First-principles data

[SCAN+rVV10] P2 Ta1 [#2]: volume = 15.6 Å³ per atom
[GFN1-xTB (tight binding)] ordered In0.25Al0.75P [#38], at 3 GPa: volume = 21.8 Å³ per atom